First-principles data

We ran PBE0-D3(BJ) on the gas-phase reaction GaEt3(PMe3) → GaEt3 + PMe3 and found that its d$_{reactant}$(Ga-P), leaving ligand is 2.501 Å, its summed Wiberg-Mayer bond order to the departing ligand is 0.59, its reciprocal of the compliance constant of the bond that breaks is 60 N/m, its Bader charge of the leaving ligand in the reactant is 0.18 e and its D$_{e}$ to unrelaxed fragments is 120 kJ mol⁻¹.